Computed values

RPBE ΔSCF on r²SCAN+rVV10 geometries gives a surface Ru atom (bonded to 9 Ru, and to C of the adsorbate; level with the adsorbate-free surface's top heavy atom; one of 3 alike) beside the adsorbed product of the step Ru(dmbd)(CO)3 → Ru(dmbd)(CO)2* + CO* (dmbd = 2,3-dimethylbutadiene) on clean Ru(0001) surface (coverage 0.99 per nm²) (remark: its lab check passed, but had no case like this; the product may have lower forms) a Ru 3d5/2 core-level binding energy relative to EF (calibrated against one experimental peak) of 279.60 eV and a Ru 3d5/2 chemical shift referenced to the substrate's own Ru 3d5/2 line of -0.39 eV.